First-principles data

- CuK3Sb2 [C2/c]: r²SCAN magnetic moment 0.00 Bohr magnetons per atom
- SrRhAl [I4/mmm]: r²SCAN magnetic moment 0.00 Bohr magnetons per atom
- BaCdClSb [P4/nmm]: r²SCAN magnetic moment 0.00 Bohr magnetons per atom
- PoTe2 [P-3m1]: r2SCAN+D4 magnetic moment 0.00 Bohr magnetons per atom
- Ti2GeO2 [Pnma]: r²SCAN magnetic moment 0.00 Bohr magnetons per atom
- Al3As4FeLi [R3m]: r²SCAN magnetic moment 0.00 Bohr magnetons per atom
- brownmillerite Ca2Fe2O5: r2SCAN+U magnetic moment 0.00 Bohr magnetons per atom
- Fe5B2S [I4/mcm]: r²SCAN magnetic moment 1.49 Bohr magnetons per atom
- TcW4 [I4/m]: revTPSS magnetic moment 0.00 Bohr magnetons per atom
- Y2Br3 [C2/m]: r2SCAN+rVV10 magnetic moment 0.00 Bohr magnetons per atom
- Co2Ni4B [I4/mmm]: r²SCAN (remark: the magnetic order is undecided) magnetic moment 0.72 Bohr magnetons per atom
- Co3Rh4Be3 [P4/mmm]: GGA-PBEsol magnetic moment 0.00 Bohr magnetons per atom
- Mg2Pd2InSb3 [P63mc]: r2SCAN+rVV10 magnetic moment 0.00 Bohr magnetons per atom
- AuSb5Ti3 [P-1]: r2SCAN+rVV10 (remark: the magnetic order is undecided) magnetic moment 0.03 Bohr magnetons per atom
- FeSe2 [P-421m]: r²SCAN magnetic moment 0.00 Bohr magnetons per atom
- Cs2HgSn [Cmcm]: HSEsol magnetic moment 0.00 Bohr magnetons per atom
- BaN4WZr [P21/m]: r²SCAN magnetic moment 0.00 Bohr magnetons per atom
- NaCl-type GdO: r²SCAN magnetic moment 0.00 Bohr magnetons per atom
- Th2Tc2Ga [Immm]: r²SCAN magnetic moment 0.00 Bohr magnetons per atom
- HfMoO6Zn [Pbcn]: r²SCAN magnetic moment 0.00 Bohr magnetons per atom
- Co2Pd3ZnAl3 [I4mm]: r²SCAN (remark: the magnetic order is undecided) magnetic moment 0.00 Bohr magnetons per atom
- Cu2ZnGeS4 [Pc]: r²SCAN magnetic moment 0.00 Bohr magnetons per atom
- CdCeCsSe3 [Cmcm]: r2SCAN+rVV10 magnetic moment 0.00 Bohr magnetons per atom
- Nb2O7Ru [C2/c]: r2SCAN+rVV10 magnetic moment 0.00 Bohr magnetons per atom
- BSi2Y2 [Amm2]: r²SCAN (remark: the magnetic order is undecided) magnetic moment 0.05 Bohr magnetons per atom
- BiPo2SbTe [P21/m]: r2SCAN+rVV10 magnetic moment 0.00 Bohr magnetons per atom
- CaMn3Si2 [P6/mmm]: r²SCAN magnetic moment 0.00 Bohr magnetons per atom
- S5W2 [P3]: r2SCAN+rVV10 magnetic moment 0.00 Bohr magnetons per atom
- monoclinic N2O4: rev-vdW-DF2 magnetic moment 0.00 Bohr magnetons per atom
- Cu2ScTiS4 [P3m1]: r²SCAN (remark: the magnetic order is undecided) magnetic moment 0.12 Bohr magnetons per atom
- Sr3SnOS4 [P63/mmc]: r²SCAN magnetic moment 0.00 Bohr magnetons per atom
- CuSiZr2 [C2/m]: r²SCAN magnetic moment 0.00 Bohr magnetons per atom